Calculated properties

r2SCAN gives an O atom (bonded to 1 Ga and 2 Zn at 1.88 to 2.08 Å) in amorphous mixed oxide of indium, gallium and zinc in the atomic proportions 1:1:2 (defect-free, quenched sample 4) (remark: such values missed their lab check; a learned potential made the glass) a C_Q(¹⁷O) of 4.46 MHz and an EFG asymmetry parameter η of 0.32.

HSE06 on r2SCAN geometries predicts that an O atom (bonded to 3 In and 1 Zn at 1.98 to 2.20 Å) in amorphous mixed oxide of indium, gallium and zinc in the atomic proportions 3:1:2 (defect-free, quenched sample 3) (remark: such values missed their lab check; a learned potential made the glass) has a C_Q(¹⁷O) of 1.23 MHz.

HSE06 on r2SCAN geometries gives an O atom (bonded to 1 In and 2 Ga; 2.92 Å from the defect) at an O vacancy (charge +2; the missing O was bonded to 1 In and 2 Ga; nearest metals Ga at 1.9 Å, In at 2.5 Å, Ga at 2.7 Å, In at 3.4 Å and Ga at 3.5 Å) in a-In-Ga-O (cation ratio In:Ga = 1:1) (remark: such values missed their lab check; a learned potential made the glass; includes a lasting rearrangement of the glass) a C_Q(¹⁷O) of 4.58 MHz.

LAK on r2SCAN geometries predicts that an O atom (bonded to 1 In, 1 Ga and 1 Zn; 4.00 Å from the defect) at interstitial H (charge -1; as a hydroxyl; nearest metals Zn at 2.4 Å, Zn at 2.5 Å, In at 2.6 Å, In at 2.8 Å and In at 3.0 Å) in amorphous In-Ga-Zn oxide (In:Ga:Zn = 2:1:1) (remark: such values missed their lab check; a learned potential made the glass; metals trap two of the electrons, and in HSE06 such forms are almost never as stable as charge +1) has a C_Q(¹⁷O) of 4.43 MHz.

LAK on r2SCAN geometries predicts that an O atom (bonded to 4 In; 3.11 Å from the defect) at interstitial H (charge -1; as a hydroxyl; nearest metals Zn at 2.4 Å, Zn at 2.5 Å, In at 2.6 Å, In at 2.6 Å and In at 2.8 Å) in a-In-Zn-O (cation ratio In:Zn = 1:2) (remark: such values missed their lab check; a learned potential made the glass; it may ionize in a larger cell; metals trap two of the electrons, and in HSE06 such forms are almost never as stable as charge +1; includes a lasting rearrangement of the glass) has a C_Q(¹⁷O) of 3.86 MHz.

HSE06 on r2SCAN geometries gives an O atom (bonded to 1 In and 2 Ga at 1.81 to 2.21 Å) in low-density a-InGaZnO4 (ρ = 4.75 g/cm³) (defect-free, quenched sample 1) (remark: such values missed their lab check; a learned potential made the glass) a C_Q(¹⁷O) of 5.29 MHz.

r2SCAN gives an O atom (bonded to 2 In and 1 Ga; 3.87 Å from the defect) at interstitial H (charge +1; as a hydroxyl; nearest metals Zn at 2.4 Å, Zn at 2.5 Å, In at 2.5 Å, Zn at 2.5 Å and Ga at 2.6 Å) in amorphous mixed oxide of indium, gallium and zinc in the atomic proportions 5:1:6 (remark: such values missed their lab check; a learned potential made the glass) a C_Q(¹⁷O) of 4.61 MHz and an EFG asymmetry parameter η of 0.17.

r2SCAN gives an O atom (bonded to 4 Ga; 3.09 Å from the defect) at an O vacancy holding one H (charge -1; as H on metal; the missing O was bonded to 3 Ga; nearest metals Ga at 1.7 Å, Ga at 1.8 Å, Ga at 2.5 Å, Ga at 3.0 Å and Ga at 3.7 Å) in Ga2O3 (amorphous) (remark: such values missed their lab check; a learned potential made the glass; metals trap two of the electrons, and in HSE06 such forms are almost never as stable as charge +1) a C_Q(¹⁷O) of -3.21 MHz and an EFG asymmetry parameter η of 0.85.